Sc2HfRh2 [P-3m1] was studied in MACE-MPA-0 (machine-learned potential), where its elastic constant C44 equals 57.14 GPa, its Poisson's ratio (Hill average) equals 0.344, its longitudinal speed of sound in a polycrystal equals 4.606 km/s, its transverse speed of sound in a polycrystal equals 2.247 km/s and its elastic Debye temperature equals 277.0 K.

AlCoRhNi [Pmmm, no. 47] was studied in rVV10, where its calculated band gap equals 0.0 eV.

InBr2I [C2/m, no. 12] was studied in rev-vdW-DF2, where its lowest optical phonon at the zone centre (negative if imaginary) equals 22.39 cm⁻¹.

La2PtTe [R-3m, no. 166] was studied in rev-vdW-DF2 (remark: without LO-TO splitting), where its highest zone-center phonon equals 141 cm⁻¹.

Within DFT (PBEsol), Cu2STe [P-4m2, no. 115] is found to have a formation energy of -0.1 eV per atom.

Within PBEsol+D3(BJ), Mg3ZnS4 [R-3m, no. 166] is found to have a volume of 17 Å³ per atom.

BaSrPdGa [R3m] was studied in r2SCAN+rVV10, where its density of states within about 0.2 eV of the Fermi level equals 1.006 states/eV per atom and its mean Fermi velocity equals 3.163 10⁵ m/s.

Within r2SCAN meta-GGA, Ir2CuPtAl4 [C222] is found to have a density of states within about 0.2 eV of the Fermi level of 0.297 states/eV per atom.

TiO3 [P63/mmc, no. 194] was studied in DFT-LDA, where its calculated band gap equals 0.0 eV.

Within DFT (PBEsol), Mg4HgO5 [I4/m, no. 87] is found to have a lowest optical phonon at the zone centre (negative if imaginary) of 105.4 cm⁻¹.

ScGe2SbSe4S [Cm, no. 8] was studied in r2SCAN meta-GGA, where its formation energy equals -0.7 eV per atom.

Within HISS+SOC, Ti2Mg [Cmcm, no. 63] (with the lattice vectors of Ti2In) is found to have a density of states within about 0.2 eV of the Fermi level of 0.588 states/eV per atom.